Calculated properties

Lu2 Pb1 Pd2 (space group P4/mbm, #127), DFT-r2SCAN optimised crystal structure by HSE06 => product ρλ of resistivity and mean free path (constant mean free path, along a) 18.7 ×10⁻¹⁶ Ω m², product ρλ of resistivity and mean free path (constant mean free path, along c) 10.9 ×10⁻¹⁶ Ω m², product ρλ of resistivity and mean free path (constant mean free path, from the conductivity's mean over directions) 15.1 ×10⁻¹⁶ Ω m²
gas-phase dissociative electron attachment e⁻ + Mo(NtBu)(OH) → Mo(OH) + NtBu⁻ by r2SCAN-D4//ωB97X-D3(BJ) (remark: not checked against measurements) => thermochemical threshold energy at 0 K 4.44 eV